According to PBEsol ΔSCF on r2SCAN+rVV10 geometries, a Zn atom (in C2H5Zn; bonded to C, and to 5 Cu of the surface) of the adsorbed product of the step ZnEt2 → ZnEt* + Et* on bare (110)-oriented copper surface (0.93 nm⁻² coverage) (remark: not checked against measurements; the product may have lower forms) has a work-function-corrected Zn 2p3/2 core-level shift relative to Zn bonded to 2 C in gaseous ZnEt2 (adsorbate-free surface Φ added) of -2.74 eV.

According to DFT (r2SCAN), an O atom (bonded to 3 In and 1 Ga; 3.44 Å from the defect) at interstitial H (charge -1; as a hydroxyl; nearest metals In at 2.4 Å, In at 2.6 Å, In at 2.8 Å, In at 2.8 Å and In at 3.5 Å) in amorphous In-Ga oxide (In:Ga = 3:1) (remark: such values missed their lab check; a learned potential made the glass; it may ionize in a larger cell; metals trap two of the electrons, and in HSE06 such forms are almost never as stable as charge +1; includes a lasting rearrangement of the glass) has a NQCC C_Q for ¹⁷O of 3.16 MHz and an asymmetry ηQ of the quadrupole coupling tensor of 0.21.

At the RPBE//rev-vdW-DF2 level, the fragmentation of surface-bound Ru(CO)₄ into surface-bound Ru(CO)₃ and CO on the (0001) face of ruthenium initially covered by 7.9 CO/nm² (in-plane cell area 1.02 nm²) (remark: only an estimate, as no saddle converged; the clean surface's value is doubtful) shows a transition-state energy relative to that on the clean surface, both referenced to the gas phase of 2.21 eV.

At the RPBE on r2SCAN geometries level, Bi_Ti in Ti₃SiC₂ [P6₃/mmc, hexagonal] (lowest-energy inequivalent site) (remark: not checked against measurements) shows a Bi impurity formation energy, referenced to bulk Bi and bulk Ti of 5.94 eV.

At the PBE0-D3(BJ)//ωB97X-D3(BJ) level, the homogeneous gas-phase protolytic reaction between SiCl(CH₃)₂(NH₂) and NH₃ producing SiCl(CH₃)(NH₂)₂ and CH₄ (remark: the same calculation in ωB97M-V missed its lab check on activation energies) shows a H(TS) − H(separated reactants) at 298 K on the singlet (S = 0) surface of 159.0 kJ/mol.

According to r2SCAN on r2SCAN+rVV10 geometries, a surface Co atom (bonded to 9 Co, and to O of the adsorbate; 0.1 Å above the adsorbate-free surface's top heavy atom) beside intact adsorbed tricarbonyl(1,3-cyclohexadiene)ruthenium on bare (0001)-oriented cobalt surface (1.19 nm⁻² coverage) has a Bader atomic charge q(Co) in the electronic ground state of 0.16 e, a Co Bader charge (core-hole state, incl. hole charge) of 0.04 e, a ground-state spin moment on the cobalt atom of 1.86 μB and a Co local magnetic moment (spin part, with core hole) of 0.52 μB.

According to r2SCAN+rVV10//rev-vdW-DF2, Si₃H₈* dissociation into SiH₃SiHSiH₃* and H* on Si-terminated Mo₃Si(110) with 8.9 preadsorbed Cl atoms per nm² (in-plane cell area 1.35 nm²) (remark: not checked against measurements; the layer rearranges into a higher form than its reference, and a lower one may exist) has a reaction energy with each species adsorbed separately of 0.30 eV.

At the ωB97M-V/SMD//B3LYP-D4 level, the aqueous oxidation of the Ge-Ge bond of GeH3-GeH3 (a cluster model of germanium) by H2O2 (one-step oxidation, [etchant] = 1 M, 3 extra explicit H2O) (remark: this method missed its lab check) shows an electronic energy of the transition state relative to the separated reactants (2 Ge-O bonds form, Ge-Ge breaks and O-O breaks) of 124.8 kJ/mol.